DFT results

r²SCAN ΔSCF predicts that Be at an interstitial site complexed with Zn substituting for Ga in wurtzite GaN (P6$_{3}$mc) (charge +1, atom: Be with 3 N at 1.65 to 1.75 Å, 1 Zn at 2.23 Å and 4 Ga at 2.27 to 2.61 Å, part of the defect) (remark: such values missed their lab check, which had only other elements; functionals differ on Be's initial-state shifts) has an initial-state contribution to the Be 1s core-level shift relative to substitutional Be on the Ga site in charge state -1 of 2.15 eV and a final-state screening term in ΔE$_{B}$(Be 1s) relative to Be_Ga(q = -1) of 0.01 eV.
r²SCAN ΔSCF predicts that S substituting for O complexed with Be substituting for Ga in beta-Ga$_{2}$O$_{3}$ (charge -1, on the Ga site with 4 O at 1.84 to 1.87 Å and the O site with 3 Ga at 1.84 to 1.94 Å, atom: Be with 3 O at 1.62 to 1.68 Å and 1 S at 2.13 Å, part of the defect) (remark: such values missed their lab check, which had only other elements; functionals differ on Be's initial-state shifts) has an initial-state contribution to the Be 1s core-level shift relative to substitutional Be on the Ga site in charge state -1 of 0.07 eV and a final-state screening term in ΔE$_{B}$(Be 1s) relative to Be_Ga(q = -1) of -0.30 eV.